Simulation summary

Calculations on α-LiSiNO with DFT (PBE) yield a maximum distance from N to its first-shell neighbors of 1.774 Å.
Calculations on BN in Fmm2 ((010) plane strained biaxially by -1.2%) with rev-vdW-DF2 yield a maximum distance from N to its first-shell neighbors of 1.432 Å and an ε⊥ (normal to the (010) plane) of -0.113 %.
Calculations on SiGeN2O in P21 (+1% biaxial strain in the (100) plane) with DFT (PBEsol) yield a maximum distance from N to its first-shell neighbors of 1.839 Å and an ε⊥ (normal to the (100) plane) of -0.535 %.
Calculations on ScYN2 in C2/m ((001) plane strained biaxially by +1%) with DFT (PBEsol) yield a maximum distance from N to its first-shell neighbors of 2.421 Å and an ε⊥ (normal to the (001) plane) of -0.493 %.
With DFT (PBEsol), we obtain for GeSi2N4 in Pm ((001) plane strained biaxially by -2.4%) a maximum distance from N to its first-shell neighbors of 1.822 Å and an ε⊥ (normal to the (001) plane) of 1.869 %.
Calculations on AlGa3N4 in Cm ((001) plane strained biaxially by +1%) with DFT (PBE) yield a maximum distance from N to its first-shell neighbors of 2.002 Å and an ε⊥ (normal to the (001) plane) of -0.805 %.
With r2SCAN meta-GGA, we obtain for InScN2 in Pmn2_1 ([001] axis strained uniaxially by +0.8%) a maximum distance from N to its first-shell neighbors of 2.178 Å and an average transverse strain of -0.328 %.
Calculations on Sn3Ge2SiN8 in Pm ((001) plane strained biaxially by -1%) with r2SCAN meta-GGA yield a maximum distance from N to its first-shell neighbors of 2.085 Å and an ε⊥ (normal to the (001) plane) of 0.975 %.
With DFT (PBEsol), we obtain for MoCrN2 in Pmm2 ((001) plane strained biaxially by -1.5%) a maximum distance from N to its first-shell neighbors of 2.112 Å and an ε⊥ (normal to the (001) plane) of 0.945 %.
With DFT (PBE), we obtain for TiHfN2 in Pmmn a maximum distance from N to its first-shell neighbors of 2.238 Å.
With DFT (PBE), we obtain for Mg2GeSnN4 in Pc ((001) plane strained biaxially by +2%) a maximum distance from N to its first-shell neighbors of 2.200 Å and an ε⊥ (normal to the (001) plane) of -1.418 %.
Calculations on InAlSc2Y2N6 in P2/m ((001) plane strained biaxially by -3%) with r2SCAN meta-GGA yield a maximum distance from N to its first-shell neighbors of 2.361 Å and an ε⊥ (normal to the (001) plane) of 1.439 %.